Computed values

α-quartz silicon dioxide, C_O-Liᵢ pair, charge 0, spin 1/2, about C1 symmetry, nucleus: Li with 4 O at 1.74 to 2.16 Å, part of the defect, 4.69 Å from the atom with the most spin / PBEsol on HSE06 geometries / contact hyperfine coupling to the lithium-7 nucleus 0.00 MHz / anisotropic ⁷Li hyperfine constant b (A∥ = a + 2b) 0.26 MHz / ⁷Li quadrupole coupling constant (QCC) 0.29 MHz / integrated spin magnetization in the atom's Voronoi volume 0.000 electrons
amorphous phase of In-Ga-Zn-O with 2:3:1 cation stoichiometry, O atom (neighbours Ga at 1.95 Å (which has 5 O), In at 2.18 Å (6 O), In at 2.18 Å (6 O), In at 2.32 Å (5 O)), no defects, quench #4, broadening = 1 eV, energy calibrated to expt. ZnO peak / r2SCAN with a full core hole (remark: such values missed their lab check; a learned potential made the glass) / oxygen K-edge XAS onset (0.25 Mb cross-section threshold) 531.85 eV / center of gravity of the O K-edge absorption from 528 to 548 eV 538.54 eV / location of the 1st of 3 maxima in the O K-edge absorption cross-section 533.3 eV / photon energy of O K-edge absorption peak 2 of 3 539.1 eV / energy of the 3rd of 3 peaks in the O K-edge XAS spectrum 544.5 eV
bare amorphous Al2O3, one impact of a neutral 15 eV Ar atom, incident along the normal, aimed at a point 0.1 Å from the highest Al atom, on a line that passes 0.10 Å from Al 0.5 Å below the top and 1.69 Å from O at the top, slab at 0 K / r2SCAN molecular dynamics (remark: not checked against measurements; one trajectory, not a mean; a learned potential made the glass) / broken-bond count in the slab among the atoms that remain, after relaxation 1 / number of bonds formed in the slab between the remaining atoms after relaxation 3
S-covered W(110) at a coverage of 3.5 S atoms/nm², starting from the clean surface, reaction H2S(g) → S(surface) + H2(g), surface area of 0.85 nm² per cell / RPBE//r2SCAN+rVV10 (remark: r2SCAN+rVV10 missed its lab check) / mean reaction energy between zero coverage and this coverage -2.68 eV
zinc(II) oxide, Ag_Zn-F_O pair, charge 0, atom: F with 3 Zn at 2.07 to 2.09 Å and 1 Ag at 2.55 Å, part of the defect / r²SCAN / net Bader charge on F in the ground state -0.80 e
monoclinic ZrO2 in P21/c, La on Zr's site next to Ta on Zr's site, charge 0, atom: Ta with 7 O at 1.94 to 2.24 Å, part of the defect / r²SCAN / net Bader charge on Ta in the ground state 2.92 e
vanadium in Im-3m, Cl–vacancy complex, equilibrium vacancies, 1 bar HCl + 1 bar H₂, compound formation excluded / PBEsol on rescaled r2SCAN geometries (remark: not checked against measurements; run without spin, though r2SCAN would give the crystal moments) / log10 of the equilibrium concentration of dissolved Cl in atoms per host atom at 100 °C -26.5 / log10 of the equilibrium concentration of dissolved Cl in atoms per host atom at 400 °C -16.3 / log10 of the equilibrium concentration of dissolved Cl in atoms per host atom at 800 °C -11.5
amorphous Ga-Zn oxide (Ga:Zn = 5:1), Ga atom (bonded to 4 O at 1.84 to 1.89 Å) (the higher in coupling of 2 such), defect-free, quenched sample 7 / LAK on r2SCAN geometries (remark: such values missed their lab check; a learned potential made the glass) / nuclear quadrupole coupling constant C_Q of ⁷¹Ga 15.1 MHz